- monoclinic Ca$_{3}$Hg$_{2}$P$_{4}$ (space group C2/m): DFT-r2SCAN volume per atom 22 Å³ per atom
- orthorhombic VWAgPt (space group Pmmm): PBEsol+DMFT largest lasting magnetic moment of any d shell in the paramagnetic regime 0.405 μB, instantaneous d-shell moment (maximum over sites) 1.913 μB, mass enhancement factor 1.205
- orthorhombic B$_{5}$PAs$_{2}$Sb$_{2}$ (space group Imm2): DFT-r2SCAN directional harmonic mean hole mass ⟨1/m$_{h}$*⟩⁻¹ 0.220 m0
- Cd3Zn3S2Te4 (space group P3m1), +1.12% shear strain between [1-100] and [0001]: DFT-HSE06 (remark: without LO-TO splitting) highest phonon wavenumber at q = 0 (without LO–TO splitting) 313 cm^-1
- trigonal CdZn$_{2}$O$_{3}$ (space group P3m1): DFT-r2SCAN volume per atom 13 Å³ per atom
- Mg3Ga (space group Pm-3m): DFT (LDA) electronic DOS in a window of about ±0.2 eV centered on the Fermi energy 0.373 states/eV per atom, average v$_{F}$ 10.31 10⁵ m/s
- Ir2RhPt (space group I-4m2): SevenNet-0 (machine-learned potential) (remark: without LO-TO splitting) highest phonon wavenumber at q = 0 (without LO–TO splitting) 145 cm^-1
- orthorhombic Mg$_{3}$Hf$_{3}$NiPd$_{5}$ (space group Cmm2): SOGGA formation energy per atom -0.6 eV per atom